Computed values

Compound, Symmetry, Functional, Remark, "Energy of mixing ΔE_mix (reference states: Cs4H3Br and Cs4F3Br, both in space group Pmmm) [meV/atom]"
Cs4HF2Br, #47, HSE06, doubtful: the cell and its end members may not have kept one structure, 17.81